Computed values

[ωB97M-V//ωB97X-D3(BJ)] electron-attachment-induced CO loss from gas-phase Ru(C2H4)(CO)3 giving Ru(C2H4)(CO)2⁻ (remark: not checked against measurements): thermodynamic threshold (T = 0 K) = -0.05 eV
[PBE0-D3(BJ)//ωB97X-D3(BJ)] neutral loss of CF3 on electron ionization of gaseous TeH(CF3) (products: TeH⁺ + CF3 + 2 e⁻) (remark: not checked against measurements): thermodynamic threshold (T = 0 K) = 11.14 eV
[PBE0-D3(BJ)//ωB97X-D3(BJ)] the gas-phase dissociative ionization e⁻ + HfI3 → HfI2 + I⁺ + 2 e⁻ (remark: not checked against measurements; includes a large, rough spin-orbit shift): thermodynamic threshold (T = 0 K) = 14.14 eV
[B2GP-PLYP-D3(BJ)//ωB97X-D3(BJ)] ion-pair production in the gas phase (e + Rh(OAc)3 → Rh(OAc)2⁺ + OAc⁻ + e) (remark: not checked against measurements; a ground state's spin is unsure): thermodynamic threshold (T = 0 K) = 8.39 eV
[ωB97M-V//ωB97X-D3(BJ)] F⁻ formation from gaseous WH2F2 by electron-induced ion-pair dissociation, leaving WH2F⁺ (remark: not checked against measurements; a ground state's spin is unsure): thermodynamic threshold (T = 0 K) = 11.00 eV
[B2GP-PLYP-D3(BJ)//ωB97X-D3(BJ)] the gas-phase dissociative ionization e⁻ + BMe(OMe) → BMe + OCH3⁺ (rearranged) + 2 e⁻ (remark: not checked against measurements): thermodynamic threshold (T = 0 K) = 11.95 eV
[PBE0-D3(BJ)//ωB97X-D3(BJ)] gas-phase DEA reaction RuH2(PF3)3 + e⁻ → RuH(PF3)3 + H⁻ (remark: not checked against measurements): thermodynamic threshold (T = 0 K) = 2.42 eV
[ωB97M-V//ωB97X-D3(BJ)] gas-phase dissociative electron attachment e⁻ + HfCl2(NEtMe) → HfCl(NEtMe) + Cl⁻ (remark: not checked against measurements; the spin-orbit correction may lower a closed shell slightly too much): thermodynamic threshold (T = 0 K) = 1.55 eV
[B2GP-PLYP-D3(BJ)//ωB97X-D3(BJ)] F⁻ formation from gaseous SF2Br by electron-induced ion-pair dissociation, leaving SFBr⁺ (remark: not checked against measurements): thermodynamic threshold (T = 0 K) = 8.12 eV
[PBE0-D3(BJ)//ωB97X-D3(BJ)] the gas-phase dissociative electron attachment e⁻ + GaMe2(tBu) → GaMe2 + tBu⁻ (remark: not checked against measurements): thermodynamic threshold (T = 0 K) = 2.79 eV
[CCSD(T)//ωB97X-D3(BJ)] the gas-phase dissociative electron attachment e⁻ + BH3(AsH3) → BH2(AsH3)⁻ (rearranged) + H (remark: not checked against measurements): thermodynamic threshold (T = 0 K) = 0.55 eV
[PBE0-D3(BJ)//ωB97X-D3(BJ)] gas-phase dissociative ionization e⁻ + SiMe3(nBu) → SiMe3 + nBu⁺ (rearranged) + 2 e⁻ (remark: not checked against measurements): thermodynamic threshold (T = 0 K) = 10.67 eV
[B2GP-PLYP-D3(BJ)//ωB97X-D3(BJ)] gas-phase dissociative ionization e⁻ + GeCl(OMe) → GeCl + OCH3⁺ (rearranged) + 2 e⁻ (remark: not checked against measurements): thermodynamic threshold (T = 0 K) = 11.15 eV
[CCSD(T)//ωB97X-D3(BJ)] gas-phase dissociative ionization e⁻ + AsCl2(NEtMe) → AsCl2⁺ + NEtMe + 2 e⁻ (remark: not checked against measurements): thermodynamic threshold (T = 0 K) = 11.25 eV
[ωB97M-V//ωB97X-D3(BJ)] the gas-phase dissociative ionization e⁻ + CClBrI2 → CClBrI + I⁺ + 2 e⁻: thermodynamic threshold (T = 0 K) = 11.89 eV
[r2SCAN-D4//ωB97X-D3(BJ)] F⁻ formation from gaseous CF3I by electron-induced ion-pair dissociation, leaving CF2I⁺ (remark: not checked against measurements): thermodynamic threshold (T = 0 K) = 9.86 eV
[ωB97M-V//ωB97X-D3(BJ)] gas-phase dissociative electron attachment e⁻ + GaCpMe → GaCp + CH3⁻ (remark: not checked against measurements): thermodynamic threshold (T = 0 K) = 0.18 eV
[PBE0-D3(BJ)//ωB97X-D3(BJ)] gas-phase electron-impact dissociative ionization e + CHF2CF2 → C2F4⁺ + H + 2e, parent molecule: 1,1,2,2-tetrafluoroethyl radical (remark: not checked against measurements): thermodynamic threshold (T = 0 K) = 11.81 eV
[CCSD(T)//ωB97X-D3(BJ)] the gas-phase dissociative electron attachment e⁻ + BMe2F → BMe2 + F⁻ (remark: not checked against measurements): thermodynamic threshold (T = 0 K) = 3.96 eV
[ωB97M-V//ωB97X-D3(BJ)] dissociative electron attachment to gas-phase WCl2(OH) yielding WCl(OH)⁻ + Cl (remark: not checked against measurements): thermodynamic threshold (T = 0 K) = 2.99 eV
[CCSD(T)//ωB97X-D3(BJ)] the gas-phase dissociative electron attachment e⁻ + SiF2(OMe) → SiF2⁻ + OCH3 (remark: not checked against measurements): thermodynamic threshold (T = 0 K) = 2.63 eV
[PBE0-D3(BJ)//ωB97X-D3(BJ)] the gas-phase dissociative electron attachment e⁻ + PO2 → PO⁻ + O (remark: not checked against measurements): thermodynamic threshold (T = 0 K) = 3.91 eV
[B2GP-PLYP-D3(BJ)//ωB97X-D3(BJ)] gas-phase dissociative ionization e⁻ + TiCp2 → TiCp⁺ + Cp + 2 e⁻ (remark: not checked against measurements): thermodynamic threshold (T = 0 K) = 10.42 eV
[PBE0-D3(BJ)//ωB97X-D3(BJ)] the gas-phase dissociative electron attachment e⁻ + nPrOH → CH2CH2OH⁻ + CH3, parent molecule: 1-propanol (remark: not checked against measurements): thermodynamic threshold (T = 0 K) = 3.19 eV